Formula  Space group  Case  measured  Functional  Remark  Result
CuInS2  P3m1  -  -  PET-MAD-S 1.6 (machine-learned potential)  -  lowest optical phonon at the zone centre (negative if imaginary) 37.67 cm⁻¹
Ba<sub>3</sub>O<sub>2</sub>Se  I4/mmm, No. 139  -  -  PBEsol  -  lowest optical phonon at the zone centre (negative if imaginary) -124.8 cm⁻¹
alpha-quartz SiO<sub>2</sub>  P3<sub>2</sub>21, No. 154  (0001) plane strained biaxially by -1.2%  unstrained SiO2 (α-quartz, P3121): electronic permittivity 2.4  PBE  -  lowest optical phonon at the zone centre (negative if imaginary) 119.0 cm⁻¹; mean electronic relative permittivity 2.447
InSbSeTe<sub>2</sub>  -  sheet  -  PBEsol  -  lowest optical phonon at the zone centre (negative if imaginary) 22.64 cm⁻¹
ZrS<sub>3</sub>  P2<sub>1</sub>/m, No. 11  (001) plane strained biaxially by +2%  -  GFN1-xTB (tight binding)  doubtful: it relaxed to a cell whose proportions differ from the given one's by over 8%  lowest optical phonon at the zone centre (negative if imaginary) 77.97 cm⁻¹
SiSn  Fmmm  -  -  GFN1-xTB (tight binding)  doubtful: it relaxed to a cell whose proportions differ from the given one's by over 8%  lowest optical phonon at the zone centre (negative if imaginary) -41.65 cm⁻¹
LaAl<sub>2</sub>  Fd-3m, No. 227  lattice fixed to that of ScAl<sub>2</sub>  -  r²SCAN  -  lowest optical phonon at the zone centre (negative if imaginary) 134.3 cm⁻¹
La<sub>2</sub>MgSnO<sub>6</sub>  P4/mmm, No. 123  -  -  MACE-MPA-0 (machine-learned potential)  -  lowest optical phonon at the zone centre (negative if imaginary) -103.3 cm⁻¹